DFT results

Compound, Space group, System, Functional, Remark, Surface energy [J/m2], measured
ScGaN2, Pmmn, "(010) surface, 6.7 Å film", MACE-MPA-0 (machine-learned potential), -, 0.90, -
ZrO₂, P4₂/nmc, "(100) facet, 3.6 Å thick film", rigid-ion Morse (force field), doubtful, 2.16, "ZrO2 (tetragonal, P42/nmc): mean surface energy = 0.9 J/m² (powder, nanostructure, surface enthalpy, nanocrystalline, area from XRD crystallite size, oxide melt solution calorimetry)"
rock-salt NaBr, Fm-3m, "(001) surface, 15.1 Å film", PBE, -, 0.12, "surface energy = 0.178 J/m² ((001) face, extrapolated to 0 K, cleavage or contact angle)"
AgCsF₃, I4/mcm, "(100) facet, 9.5 Å thick film", PET-MAD-S 1.6 (machine-learned potential), doubtful, 0.38, -
L12-ordered PtFe₃, -, "(111) facet, 4.3 Å thick film", SevenNet-0 (machine-learned potential), -, 1.53, -
costibite (CoSbS), -, "(100) facet, 9.0 Å thick film", PBE, -, 0.99, -
Ni₅Pd, C2/m, "(100) facet, 11.3 Å thick film", MEAM (force field), -, 1.90, -
AlY₂InN₄, P3m1, "(112̄0) facet, 3.6 Å thick film", RPBE, doubtful: it includes the strain energy of another functional's geometry, 0.92, -
InCuAgPd, P3m1, "(112̄0) facet, 7.6 Å thick film", PET-OMat-S (machine-learned potential), -, 0.61, -
CdSb, Pbca, "(010) facet, 4.1 Å thick film", vdW-DF-cx, -, 0.46, -
antifluorite Li2Se, Fm-3m, "(110) surface, 4.3 Å film", MACE-MPA-0 (machine-learned potential), -, 0.41, -
ordered Mg₀.₂₅Zn₀.₇₅O, Cm, "(010) facet, 4.9 Å thick film", LDA, doubtful: it includes the strain energy of another functional's geometry, 1.53, -